First-principles data

* D019 Fe3Ge [P63/mmc]: optPBE-vdW calculated electronic band gap 0.00 eV
* Hf2RhAu3 [P4mm]: r2SCAN+rVV10 density of states N(E) averaged over approximately E_F ± 0.4 eV 0.409 states/eV per atom
* (0 1 0) CdZn2Te3 surface [No. 44], 6.6 Å thin film: HISS calculated electronic band gap 2.53 eV
* YRh3P [I4mm]: DFT (r2SCAN) V/N 16.3 Å^3/atom
* (0001) Ti2Pd2Sn surface [No. 166], 9.5 Å thin film: r2SCAN+D3(BJ)-ATM net magnetization 0.17 Bohr magnetons per atom
* CuAs2Se [No. 156], Fe_Cu, 1 of 9 replaced: rVV10 density of states N(E) averaged over approximately E_F ± 0.4 eV 0.481 states/eV per atom, spin polarisation in the vicinity of the Fermi level 2.27 %, net spin magnetisation per cell 2.984 Bohr magnetons, largest on-site spin moment 2.659 Bohr magnetons
* (1 1 0) TiAuZn2 surface [No. 216], 4.4 Å thin film: DFT-PBEsol workfunction 4.47 eV
* SrPd2GaSi [P4/nmm], (100) surface, 4.3 Å film: HSE03 density of states N(E) averaged over approximately E_F ± 0.2 eV 0.326 states/eV per atom
* Hf4O [No. 148]: CAM-B3LYP calculated HOMO-LUMO energy gap ΔE_HL 0.099 eV
* (1 1 0) MgLa3Al2 surface [No. 123], 10.6 Å thin film: DFT-PBEsol surface formation energy 0.92 J m⁻²
* Ni2BiSbAs2 [No. 4]: hybrid DFT (HSE06) (remark: doubtful: it includes the strain energy of another functional's geometry) ΔE_f -0.20 eV/atom
* Ba2Se3 [No. 36], Ca_Ba, 1 of 12 replaced: r2SCAN+D3(BJ) ΔE_sub 0.60 eV
* LaYGa2Al2 [No. 164]: hybrid DFT (HSE06) calculated electronic band gap 0.00 eV
* TlCdSb, (010) film, about 10 Å thick, with Hg for the outermost Tl: HISS+SOC calculated electronic band gap 0.00 eV
* La4RuZn2 [No. 12]: PET-OMAD-S (machine-learned potential) V/N 24.6 Å^3/atom
* SrSnS2 [Cm]: GLLB-SC calculated electronic band gap 0.98 eV
* Mg3Y2Au4 [No. 164]: MS0 (remark: doubtful: it includes the strain energy of another functional's geometry) ΔE_f -0.78 eV/atom
* WMoIrRh [No. 47], Au_Rh, 1 of 8 replaced: DFT-PBEsol density of states N(E) averaged over approximately E_F ± 0.4 eV 0.568 states/eV per atom
* rhombohedral elemental bismuth, Ag_Bi, 1 of 32 replaced: DFT-PBEsol (remark: doubtful) ΔE_sub 0.95 eV
* RhPtCuAl [F-43m], Ni substituting for Cu, 1 in 8: DFT (r2SCAN) length of lattice vector a 5.968 Å, mean dopant–neighbour distance over the 8 closest atoms 2.565 Å, relative change in mean atomic volume -0.052 %
* LaGa3Al [I4mm], (100) surface, 9.0 Å film: HSEsol workfunction 3.86 eV
* BaPd6Si4 [P-6m2], neutral Si vacancy (8-fold site), 33-atom cell, from the pure elements: DFT (r2SCAN) E_form 0.95 eV
* (1 0 0) Pd4Au4Ag surface [No. 139], 8.4 Å thin film: hybrid DFT (HSE06) (remark: doubtful: it includes the strain energy of another functional's geometry) surface formation energy 1.36 J m⁻²
* ordered ZnS0.6Te0.4 [No. 160], P_S (site 3 of 3), 1 of 12 replaced: hybrid DFT (HSE06) (remark: doubtful) net spin magnetisation per cell 0.000 Bohr magnetons, largest on-site spin moment 0.000 Bohr magnetons
* ordered Cd0.2Hg0.8Te [No. 82]: PET-MAD-S 1.6 (machine-learned potential) single-crystal elastic constant C44 15.61 GPa, Poisson's ratio from the Hill-averaged bulk and shear moduli 0.389
* Cr4AgZnSe8 [No. 119]: r2SCAN+rVV10 density of states N(E) averaged over approximately E_F ± 0.4 eV 0.301 states/eV per atom, spin polarisation in the vicinity of the Fermi level 49.23 %, largest on-site spin moment 3.025 Bohr magnetons
* Nb2FePtSn2 [I-42d], neutral Nb vacancy, 24-atom cell: DFT-PBEsol calculated largest energy gap near the Fermi level 0.474 eV
* CaYRhPd [No. 216], Ni_Pd, 1 of 8 replaced: DFT-PBEsol density of states N(E) averaged over approximately E_F ± 0.4 eV 0.465 states/eV per atom
* FeCoB2 [No. 38], Ni_Co, with 16.7% nickel and +2% equibiaxial strain parallel to (100) in the ordered crystal's frame: DFT-PBEsol density of states N(E) averaged over approximately E_F ± 0.4 eV 0.647 states/eV per atom, spin polarisation in the vicinity of the Fermi level -19.36 %, net spin magnetisation per cell 4.927 Bohr magnetons, largest on-site spin moment 0.966 Bohr magnetons
* Sc6AgTe2 [No. 189], neutral Ag_Sc (4-fold site), relative to the pure elements, supercell of 27 atoms: hybrid DFT (HSE06) (remark: doubtful: it includes the strain energy of another functional's geometry) E_form 0.60 eV
* (0 0 1) NiSbTe surface [No. 198], 9.4 Å thin film: DFT (r2SCAN) workfunction 4.53 eV
* Ca5Mg4Y [P4/mmm], (101) surface, 7.6 Å film: DFT (r2SCAN) surface formation energy 0.71 J m⁻²